## ruthenium aluminide [No. 221], solute Pt atoms, rich limits set by the pure elements or spontaneous vacancies, ignoring other compounds
RPBE on r²SCAN geometries results
remark: the same calculation in r2SCAN missed its lab check
equilibrium activation energy of diffusion by Ru vacancies, from its most stable site (Ru-rich): 3.71 eV
equilibrium activation energy of diffusion by Ru vacancies, from its most stable site (Al-rich): 2.44 eV